DFT results

r2SCAN+rVV10 with HSE06 band edges gives N on the Se site (N_Se) in As₂SeS₂ (space group P2₁/c, No. 14) (at the allowed chemical potentials that minimize its formation energy) a ΔEf(q = +1) with the Fermi energy at the VBM of 3.00 eV, a ΔEf(q = 0) with the Fermi energy at the VBM of 3.22 eV and a ΔEf(q = -1) with the Fermi energy at the VBM of 3.83 eV.